According to DFT (r2SCAN), InGaAs2 [Cm, #8] has a lowest optical-branch frequency at the BZ center (negative for an imaginary mode) of 43.43 cm-1. At the PET-OMat-S+D3(BJ) (machine-learned potential) level, B2BrI5 [Pm] (at 8 GPa) shows a lowest optical-branch frequency at the BZ center (negative for an imaginary mode) of 43.18 cm-1.